DFT results

DFT (LDA) predicts that a P dopant on a Se site (PSe) (site 1 of 3) in InGa3Se3S (space group P3m1, #156) (1 of 12 replaced) (remark: doubtful: it includes the strain energy of another functional's geometry) has a substitution energy of 1.33 eV.

DFT (LDA) predicts that a Sn dopant on a Sc site (SnSc) in ScIn2AlO6 (space group R3, #146) (1 of 4 replaced) (remark: doubtful: it includes the strain energy of another functional's geometry) has a substitution energy of 6.46 eV.

optB88-vdW gives a Si dopant on a N site (SiN) (site 3 of 4) in In3AlN4 (space group Cm, #8) (1 of 16 replaced) (remark: doubtful: it includes the strain energy of another functional's geometry) a substitution energy of 4.16 eV.

DFT-PBE gives a Bi dopant on a W site (BiW) in WMo3N4 (space group P-3m1, #164) (1 of 4 replaced) (remark: doubtful) a substitution energy of 5.07 eV.

PET-OMat-S (machine-learned potential) predicts that Cr substituting for V in Ti3V2Si3 (space group P63/mcm) (1 in 8) has a substitution energy of 0.37 eV.

DFT (r2SCAN) gives a Zr dopant on a Sc site (ZrSc) in YScTa2O8 (space group P2, #3) (1 of 4 replaced) a substitution energy of 1.91 eV.

DFT (LDA) gives an In dopant on a Cd site (InCd) in rock salt CdS (space group Fm-3m, #225) (1 of 16 replaced) (remark: doubtful) a substitution energy of -0.36 eV.

DFT (r2SCAN) gives a P dopant on an O site (PO) (5-fold site) in RbNaH2O2 (space group Pm, #6) (at a (001) biaxial strain of +1% (ordered structure's axes), site fraction 1/12) (remark: doubtful: it includes the strain energy of another functional's geometry) a substitution energy of 4.21 eV.

DFT-PBEsol gives a Sb dopant on a Ge site (SbGe) (site 1 of 2) in HfZrGe2O8 (space group I-4, #82) (1 of 4 replaced) (remark: doubtful: it includes the strain energy of another functional's geometry) a substitution energy of 2.76 eV.

DFT (LDA) predicts that a Si dopant on a N site (SiN) in ScN (space group I4/mmm, #139) (-3% (001) epitaxial strain, dopant fraction 1/16) (remark: doubtful: it includes the strain energy of another functional's geometry) has a substitution energy of 8.30 eV.

DFT-PBE predicts that an In dopant on a Sn site (InSn) (next to 1 Si and 3 Sn) in Sn2GeSi (space group R3m, #160) (1 of 14 replaced) has a substitution energy of 0.16 eV.

DFT-PBEsol gives Sb substituting for Si in MnP-type NiSi (space group Pnma) (1 in 16) a substitution energy of 1.63 eV.

PBE+rVV10L predicts that a P dopant on a Si site (PSi) (site 4 of 6) in Ge2Si3 (space group Cm, #8) (1 of 18 replaced) (remark: doubtful: it includes the strain energy of another functional's geometry) has a substitution energy of 0.34 eV.

DFT-PBE predicts that an As dopant on a Ge site (AsGe) (site 1 of 9) in Ge3Si (space group P1, #1) (1 of 27 replaced) (remark: doubtful: it includes the strain energy of another functional's geometry) has a substitution energy of 0.50 eV.

AM05 predicts that In substituting for Al in MoRu2Al (space group Fm-3m) (1 in 8) (remark: doubtful: it includes the strain energy of another functional's geometry) has a substitution energy of 1.87 eV.

DFT-PBEsol gives Ga substituting for Ge in beta-MoGe2 (space group I4/mmm) (1 in 18) (remark: doubtful: it includes the strain energy of another functional's geometry) a substitution energy of -0.03 eV.

DFT (LDA) gives a Sc dopant on an In site (ScIn) (site 3 of 3) in In3GaAl2N6 (space group P3m1, #156) (1 of 9 replaced) (remark: doubtful: it includes the strain energy of another functional's geometry) a substitution energy of -3.77 eV.

PET-OMat-S (machine-learned potential) predicts that a Ge dopant on an Al site (GeAl) (site 2 of 3) in NbTaAl6 (space group Cmmm, #65) (1 of 24 replaced) has a substitution energy of 0.57 eV.

PET-OMAD-S (machine-learned potential) gives Bi substituting for Si (site 1 of 3) in SnSiGe2 (space group Pm) (1 in 6) a substitution energy of 0.78 eV.

DFT-PBE predicts that Sb substituting for Ge (site 3 of 3) in Ge3Si5 (space group R3m) (1 in 12) (remark: doubtful: it includes the strain energy of another functional's geometry) has a substitution energy of 1.02 eV.

DFT-PBEsol predicts that a S dopant on an As site (SAs) in wurtzite BAs (space group P63mc, #186) (-2% (0001) epitaxial strain, dopant fraction 1/18) (remark: doubtful: it includes the strain energy of another functional's geometry) has a substitution energy of 1.24 eV.

MACE-MPA-0 (machine-learned potential) predicts that a Ga dopant on a Ge site (GaGe) in GeSi3 (space group R-3m, #166) (1 of 8 replaced) has a substitution energy of 0.33 eV.

PET-OMAD-S (machine-learned potential) predicts that a Nb dopant on a Re site (NbRe) in Li2IrReO6 (space group R3, #146) (1 of 4 replaced) has a substitution energy of -2.92 eV.

PET-OMAD-S (machine-learned potential) gives an Ag dopant on a Sr site (AgSr) in SrPb3S2Se2 (space group R-3m, #166) (1 of 4 replaced) a substitution energy of 4.16 eV.

DFT (LDA) gives a Sb dopant on a Se site (SbSe) in a sheet of HfSe2 (biaxial ε∥ = -0.8%, doping level 1 in 24) (remark: doubtful: it includes the strain energy of another functional's geometry) a substitution energy of 2.59 eV.

DFT-PBE gives a Se dopant on a C site (SeC) in TaWCN (space group Pmm2, #25) (1 of 8 replaced) (remark: doubtful: it includes the strain energy of another functional's geometry) a substitution energy of 4.19 eV.

DFT-PBEsol gives a Sb dopant on a Zn site (SbZn) in HgZnS2 (space group R3m, #160) (1 of 7 replaced) a substitution energy of 2.52 eV.

optB88-vdW gives a Sb dopant on a Se site (SbSe) (next to 3 W) in WTaSe2Te2 (space group P3m1, #156) (1 of 8 replaced) a substitution energy of 1.82 eV.

DFT-PBEsol gives a Pb dopant on an Y site (PbY) in MgY2S4 (space group I41/amd, #141) (1 of 8 replaced) a substitution energy of 5.13 eV.

PET-OMat-S (machine-learned potential) gives Si substituting for P in CdSnPSb (space group R3m) (1 in 7) a substitution energy of 1.31 eV.

DFT (LDA) gives B substituting for Al (next to 4 Ag and 8 Al) in Ag3Al4 (space group I4/mmm) (1 in 20) (remark: doubtful: it includes the strain energy of another functional's geometry) a substitution energy of 2.00 eV.

SevenNet-l3i5 (machine-learned potential) gives a Mn dopant on a Ti site (MnTi) in TiMoN2 (space group P63/mmc, #194) (1 of 8 replaced) a substitution energy of 2.36 eV.